We ran r2SCAN+rVV10 shifted to the HSE06 gap on C9H10 [#14] and found that its refractive index at long wavelengths is 1.80, its electronic permittivity is 3.25, its refractive index at 589 nm is 1.86, its birefringence at long wavelengths is 0.348, its birefringence at 589 nm is 0.419 and its Abbe number is 17.
We ran r2SCAN+rVV10 on C38H34Br2P2Pd [#2] and found that its electron density of states mass is 7.4 m_e, its effective density of conduction states at 300 K is 5e+20 per cm³, its distance to the next conduction band is 0.83 eV, its hole mass is 42 m_e, its hole density of states mass is 11 m_e and its effective density of valence states at 300 K is 8.7e+20 per cm³.
When Ti2AgGa3 [#44] is calculated with r²SCAN, the colour CIELAB (L*) is 73, the colour CIELAB (a*) is 0.00, the colour CIELAB (b*) is 1 and the colour CIELAB (C*) is 1.
We ran r²SCAN on NiRhIn2 [#123] and found that its mean Bader basin volume (Ni) is 13.9 Å³, its mean Bader basin volume (Rh) is 18.0 Å³ and its mean Bader basin volume (In) is 15.7 Å³.
We ran r²SCAN on LaNb2Os2 [#139] and found that its unscreened plasma energy of free electrons is 3.90 eV, its least unscreened plasma energy over polarisations is 3.55 eV, its lowest plasmon is 13.30 eV, its sunlight absorbed by an opaque piece is 45 %, its daylight through a 10 nm film is 22 % and its width of hyperbolic range is 0.00 eV.
We ran r²SCAN on the 99Ru Mössbauer spectrum of ScRuPtZn [Pmmm] and found that its isomer shift against Ru metal (Ru) is -0.46 mm/s, its quadrupole coupling (Ru) is -0.44 mm/s, its field gradient Vzz (Ru) is -5.65 ×10²¹ V/m² and its field gradient's asymmetry (Ru) is 0.30.
We ran r2SCAN+U on SrNi(PO4)2 [C2/m] and found that its gap slope with pressure is -2.6 meV/GPa, its calculated gap slope with log volume is 0.20 eV and its hydrostatic bulk modulus is 76.3 GPa.
When Ac2AgP2O [#12] is calculated with r²SCAN, the electrons per atom (filled shells, P 3p) is 3.7, the band centre from the valence band top (filled shells, P 3p) is -2.54 eV, the electrons per atom (filled shells, O 2p) is 4.6 and the band centre from the valence band top (filled shells, O 2p) is -3.91 eV.
When Si3Cl8 [F-43c] is calculated with r2SCAN+rVV10, the bulk over shear modulus is 1.54, the longitudinal sound speed is 2.87 km/s, the transverse sound speed is 1.69 km/s, the mean sound speed is 1.87 km/s, the Debye temperature is 184 K and the minimum lattice thermal conductivity is 0.38 W/(m K).
When SrMg2V2O8 [#110] is calculated with HSE, the calculated band gap is 5.2 eV.
We ran r2SCAN+rVV10 on La10Al5Br4 [#140] and found that its interband ε2 (3 eV) is 7.8 and its interband ε2 (5 eV) is 4.7.
In the lab, SrAl2O4 (P21) shows a refractive index of 1.663 (at 589 nm, greatest principal value). When SrAl2O4 [#178] is calculated with r2SCAN shifted to the HSE06 gap, the refractive index at long wavelengths is 1.63, the electronic permittivity is 2.66, the refractive index at 589 nm is 1.65, the birefringence at long wavelengths is 0.003, the birefringence at 589 nm is 0.002 and the Abbe number is 60.